Relaxed structures from a DFT study of these cases:
- bulk polar (Pca21) ZrO2; stress-free
- bulk hcp Ru; stress-free
- a shorted capacitor of polar (Pca21) ZrO2 (111) between Ru(0001) electrodes; 6 cation planes thick, hcp Ru strained to fit the film, abrupt single-domain model

They can include metastable forms, forms that only their symmetry keeps from distorting, and reference structures, such as a clean host or a free molecule. Many lattices were held, and may come from another functional. Learned potentials proposed many of the starting structures, and made any amorphous part.

A periodic stack of film and electrode (46 O, 42 Ru and 24 Zr atoms), relaxed in r2SCAN+rVV10 with its third lattice vector free:
112
Lattice="-3.5037 6.2559 0 -7.3049 0 0 0.9539 3.1247 30.6153" pbc="T T T"
Zr -8.993 3.237 0.125
O -3.568 2.007 0.48
O -6.942 2.924 0.949
O -9.067 5.439 0.932
O -0.647 0.421 1.715
O -4.612 3.798 1.92
O -6.849 6.271 2.078
O -1.858 3.229 2.248
Zr -3.573 2.073 2.747
O -5.509 1.18 2.825
Zr -7.312 2.122 2.876
Zr -8.709 5.31 2.98
Zr -5.184 5.374 3.071
O -6.991 4.135 3.504
O -1.743 1.246 3.83
O -3.213 5.116 3.895
O -4.11 2.569 4.655
O -8.112 5.875 4.973
O -6.866 2.151 5.096
O -5.363 5.365 5.22
O -1.708 3.317 5.752
Zr -7.04 4.179 5.752
Zr -3.508 4.256 5.847
Zr -1.406 1.181 5.917
Zr -5.177 1.26 6.022
O -3.192 6.267 6.466
O -5.217 3.375 6.795
O -3.207 1.001 6.858
O -7.594 4.677 7.65
O -0.822 1.743 7.931
O -3.053 4.285 8.062
O -5.36 1.238 8.166
O -5.206 5.441 8.723
Zr -3.239 6.318 8.715
Zr -7.002 6.391 8.808
Zr -4.905 3.313 8.892
Zr -1.371 3.385 8.988
O -3.201 2.144 9.439
O -6.706 3.102 9.818
O -8.715 5.517 9.763
O -3.792 6.809 10.622
O -4.336 3.856 10.907
O -6.544 6.43 11.016
O -1.558 3.352 11.118
O -5.207 1.328 11.74
Zr -3.235 2.182 11.685
Zr -7.02 2.276 11.774
Zr -8.405 5.449 11.844
Zr -4.865 5.501 11.963
O -6.709 4.282 12.371
O -2.879 5.196 12.747
O -1.443 1.404 12.76
O -3.783 2.665 13.65
O -7.735 6.048 13.855
O -6.592 2.364 13.987
O -5.044 5.42 14.086
Zr -6.801 4.418 14.711
Zr -3.263 4.329 14.795
Zr -4.506 7.543 14.838
Zr -8.47 7.641 14.846
O -1.379 3.547 14.908
O -2.893 6.336 15.206
Ru -4.02 3.085 17.211
Ru -1.291 3.942 17.184
Ru -6.519 2.262 17.316
Ru -5.992 4.925 17.266
Ru -3.32 5.888 17.266
Ru -7.974 6.735 17.324
Ru -5.466 7.588 17.295
Ru -0.844 2.515 19.323
Ru -5.492 3.429 19.344
Ru -2.872 4.296 19.288
Ru -7.551 5.175 19.314
Ru -4.917 6.101 19.332
Ru -2.268 6.995 19.345
Ru -6.971 7.888 19.393
Ru -6.587 2.224 21.408
Ru -3.94 3.134 21.426
Ru -1.322 4.011 21.413
Ru -5.996 4.914 21.416
Ru -3.353 5.791 21.409
Ru -8.043 6.679 21.425
Ru -5.392 7.586 21.433
Ru -5.513 3.399 23.544
Ru -2.858 4.299 23.545
Ru -4.923 6.082 23.537
Ru -0.816 2.521 23.568
Ru -7.568 5.198 23.557
Ru -2.288 6.993 23.555
Ru -6.973 7.86 23.56
Ru -3.93 3.122 25.628
Ru -6.004 4.905 25.626
Ru -3.358 5.799 25.625
Ru -1.321 3.997 25.693
Ru -8.065 6.672 25.683
Ru -5.38 7.572 25.651
Ru -2.778 8.478 25.709
Ru -4.892 6.087 27.617
Ru -6.937 7.842 27.623
Ru -5.403 3.499 27.661
Ru -2.871 4.27 27.653
Ru -7.542 5.131 27.692
Ru -2.342 6.97 27.741
Ru -4.409 8.732 27.77
O -6.919 7.615 29.593
O -4.707 4.182 29.746
O -0.136 4.745 29.732
O -2.37 7.326 29.846
O -4.555 8.484 30.146
Zr -4.269 6.314 30.466
Zr -2.592 9.338 30.464
Zr -6.422 9.367 30.534

A periodic stack of film and electrode (46 O, 42 Ru and 24 Zr atoms), relaxed in r2SCAN+rVV10 with its third lattice vector free:
112
Lattice="-3.5037 6.2559 0 -7.3049 0 0 1.6642 1.0999 30.577" pbc="T T T"
Zr -8.941 3.212 0.094
O -3.344 1.973 0.534
O -8.875 5.259 0.806
O -7.023 3.031 0.894
O -0.604 0.472 1.695
O -4.583 3.767 1.964
O -6.81 6.264 2.153
O -1.821 3.236 2.319
O -5.478 1.17 2.709
Zr -3.496 2.05 2.807
Zr -7.279 2.126 2.919
Zr -8.646 5.292 2.99
Zr -5.141 5.373 3.106
O -6.926 4.122 3.511
O -1.678 1.222 3.851
O -3.168 5.142 3.887
O -4.078 2.552 4.668
O -8.063 5.875 4.945
O -6.81 2.127 5.082
O -5.315 5.348 5.238
O -1.662 3.308 5.713
Zr -7 4.162 5.773
Zr -3.466 4.244 5.869
Zr -1.358 1.17 5.961
Zr -5.134 1.241 6.064
O -3.131 6.251 6.47
O -5.189 3.348 6.797
O -3.17 0.999 6.86
O -7.579 4.68 7.641
O -0.741 1.767 7.909
O -3.008 4.25 8.036
O -5.314 1.22 8.198
O -5.166 5.447 8.634
Zr -3.203 6.288 8.737
Zr -6.977 6.36 8.842
Zr -4.862 3.31 8.91
Zr -1.332 3.376 9.023
O -3.13 2.119 9.432
O -6.665 3.142 9.833
O -8.707 5.476 9.775
O -0.304 0.57 10.594
O -4.21 3.946 10.812
O -6.513 6.341 10.995
O -1.499 3.361 11.169
O -5.165 1.303 11.605
Zr -3.203 2.159 11.654
Zr -6.986 2.22 11.787
Zr -8.343 5.415 11.89
Zr -4.822 5.482 12.019
O -6.582 4.233 12.43
O -1.447 1.348 12.728
O -2.853 5.374 12.818
O -3.905 2.862 13.388
O -7.625 6.078 13.796
O -6.575 2.186 13.934
O -4.985 5.533 14.218
O -1.312 3.557 14.419
Zr -6.715 4.29 14.67
Zr -1.014 1.312 14.818
Zr -3.188 4.289 14.756
Zr -4.861 1.364 14.858
O -2.724 6.366 15.433
O -2.914 1.728 15.487
O -4.991 3.406 15.557
Ru -3.058 1.407 17.52
Ru -7.268 4.961 17.544
Ru -9.382 6.672 17.474
Ru -0.519 2.344 17.567
Ru -5.19 3.25 17.571
Ru -2.496 4.086 17.622
Ru -4.601 5.869 17.587
Ru -4.71 1.675 19.542
Ru -0.026 0.804 19.59
Ru -2.062 2.569 19.614
Ru -6.76 3.494 19.611
Ru -4.102 4.367 19.612
Ru -8.783 5.271 19.615
Ru -6.163 6.153 19.583
Ru -3.161 1.391 21.682
Ru -0.506 2.288 21.702
Ru -5.184 3.169 21.684
Ru -2.551 4.076 21.707
Ru -7.23 4.976 21.697
Ru -4.604 5.869 21.689
Ru -9.275 6.772 21.681
Ru -4.703 1.67 23.826
Ru -2.064 2.573 23.826
Ru -6.755 3.471 23.82
Ru -4.122 4.365 23.807
Ru -1.48 5.275 23.829
Ru -6.172 6.152 23.818
Ru -3.51 7.051 23.838
Ru -3.139 1.387 25.916
Ru -0.499 2.282 25.948
Ru -5.198 3.186 25.881
Ru -2.564 4.08 25.882
Ru -7.228 4.946 25.929
Ru -4.609 5.877 25.893
Ru -1.962 6.771 25.962
Ru -2.047 2.56 27.918
Ru -4.165 4.386 27.875
Ru -1.509 5.213 27.945
Ru -4.594 1.811 28
Ru -6.708 3.452 28.025
Ru -6.145 6.108 27.971
Ru -3.622 7.026 28.046
O -1.682 5.269 30.004
O -3.979 2.26 30.073
O -3.791 6.542 30.272
Zr -2.123 1.149 30.513
Zr -9.078 7.226 30.485
Zr -3.521 4.261 30.555
